| crystal | symmetry | system | functional | remark | result |
|---|---|---|---|---|---|
| rhombohedral TaHf2Se6 | R-3 | free-standing 2D crystal, thickness of 2 layers | HSEsol | - | theoretical bandgap energy 0.00 eV |
| orthorhombic CdPb4S5 | Immm | (100) slab, 8.2-Å-thick slab | vdW-DF3-opt1 | doubtful: it includes the strain energy of another functional's geometry | γ_surf 0.52 J m⁻² |
| trigonal Cd2MgS2Te | P3m1 | neutral interstitial O, 24 atoms per supercell, pure elements as reference | DFT (LDA) | doubtful: it includes the strain energy of another functional's geometry | defect formation energy -1.34 eV |
| Yb2CdS4 | I41/amd | neutral Cd-on-S antisite, 28-atom cell, from the pure elements | rev-vdW-DF2 | doubtful: it includes the strain energy of another functional's geometry | defect formation energy 6.35 eV |
| hexagonal GaScMg | P63/mmc | neutral antisite Ga on the Sc sublattice, 36-atom supercell | BEEF-vdW | - | density of states N(E) averaged over approximately EF ± 0.4 eV 0.414 states/eV per atom |
| orthorhombic Tl3Sr5 | Fmmm | Cd atom occupying a Tl lattice site (10-fold site), 1/12 substitution | DFT-r2SCAN | - | density of states N(E) averaged over approximately EF ± 0.4 eV 0.993 states/eV per atom |
| tetragonal MnZn2AgS4 | I-42m | - | PBEsol+DMFT | - | largest lasting magnetic moment of any d shell in the paramagnetic regime 4.045 μ_B; largest instantaneous d-shell magnetic moment 4.160 μ_B |
| hexagonal SnMn3 | P63/mmc | (10-10) slab, 4.6-Å-thick slab | DFT-PBEsol | doubtful | workfunction 4.45 eV |
| tetragonal Hg2CdSnS4 | I-4 | - | DFT (LDA) | doubtful: the cell and its end members may not have kept one structure | energy relative to the composition-weighted average of SnHg3S4 and SnCd3S4 in their I-42m forms 1.134 meV/atom |
| Hf2BC3 | Imm2 | - | DFT-r2SCAN | - | mean separation ⟨d⟩ between carbon and its 3 closest neighbors 1.796 Å |
| rhombohedral AlNiCo2 | R3m | - | DFT-r2SCAN | doubtful | volume per atom 11.5 Å3/atom |
| BaPtSi3 | I4mm | - | MN15-L | - | density of states N(E) averaged over approximately EF ± 0.4 eV 0.316 states/eV per atom |
| tetragonal Ta3S2 | I4/mmm | - | DFT (LDA) | - | density of states N(E) averaged over approximately EF ± 0.4 eV 0.522 states/eV per atom |
| triclinic Cd2Be3MgSe6 | P1 | - | mTASK | - | conduction-band effective mass 0.28 m0 |
| monoclinic W3TaS2Se6 | Pm | - | r2SCAN+rVV10 | - | lattice parameter a 5.725 Å; b 3.305 Å; cell length c 12.87 Å |
| orthorhombic Al4Ni2MoTi | Pmm2 | Mn atom occupying a Mo lattice site, 1/4 substitution | DFT-r2SCAN | - | density of states N(E) averaged over approximately EF ± 0.4 eV 0.592 states/eV per atom; electron spin polarization in an energy window around EF 7.78 %; total spin magnetic moment of the cell 5.234 μ_B; maximum spin magnetic moment on a single atom 3.344 μ_B |
| tetragonal Pt6CrMn | P4/mmm | - | DFT (LDA) | doubtful | E_MCA (positive: easy axis, negative: easy plane) -0.010 meV/atom; Ku -0.116 MJ/m³ |
| tetragonal SnCu3 | I4/mmm | (100) slab, 9.6-Å-thick slab | DFT-PBEsol | - | density of states N(E) averaged over approximately EF ± 0.2 eV 0.314 states/eV per atom |
| PdAu2Sn6 | C2/m | (100) surface, 5.0 Å film | DFT-HSE06 | - | density of states N(E) averaged over approximately EF ± 0.2 eV 0.403 states/eV per atom |
| monoclinic Al4Cu2Ti3 | C2/m | (010) slab, 8.5-Å-thick slab | DFT (LDA) | - | workfunction 4.40 eV |
| monoclinic In5Co2Zr2Hf2 | P2/m | neutral antisite In on the Hf sublattice, 33 atoms per supercell, pure elements as reference | DFT-PBEsol | - | defect formation energy 1.41 eV |
| triclinic NbCuO3 | P-1 | (010) slab, 9.0-Å-thick slab | DFT-PBEsol | - | CBM depth below vacuum 4.30 eV |
| tetragonal Mo5W2Nb | I4/mmm | neutral Mo vacancy (next to 2 Mo, 2 Nb and 4 W), 32-atom supercell | DFT-r2SCAN | - | density of states N(E) averaged over approximately EF ± 0.4 eV 0.531 states/eV per atom |
| tetragonal RhZnYGe2 | I-4m2 | - | DFT (LDA) | - | volume per atom 16.7 Å3/atom |